[WC] KGaPo2(101) in #140, 5.5 Å thick film: calculated smallest direct gap = 1.570 eV
[PET-OMat-S (machine-learned potential)] ZrV2Ge2 in #127: formation energy = -0.36 eV/atom